Computed values

At the r²SCAN+U level, Mg13Ni10O24 in P-1 shows a K_0 of 175 GPa.
At the DFT-r2SCAN level, PdBr2 in R-3 shows a net magnetic moment μ of 0.00 Bohr magnetons per atom.
At the r²SCAN+rVV10 level, the (0 1 0) face of PtGeSe in Pca2_1 shows a surface energy per unit area of 0.90 J m⁻².
According to DFT-r2SCAN, Ba7Bi6InO21 in R-3 has a net magnetic moment μ of 0.00 Bohr magnetons per atom.
According to DFT-r2SCAN, AgCdP in F-43m has a shear modulus of 21 GPa and an elastic modulus of 59 GPa.
According to r²SCAN+U, PrVO4 in P2_1/c has a mean atomic volume of 13.6 Å3/atom.
According to DFT-r2SCAN, LaNiGa2 in Cmmm has a density of 7.09 g cm⁻³, an energy above the convex hull of competing phases of -7 meV/atom, a cohesive energy of 4.24 eV/atom and an electronic density of states at the Fermi level N(E_F) of 0.64 per eV per atom.
According to r²SCAN+rVV10, SrSnSb2 in I-42d has a density of 5.13 g cm⁻³, an energy above the convex hull of competing phases of 163 meV/atom and a cohesive energy of 3.19 eV/atom.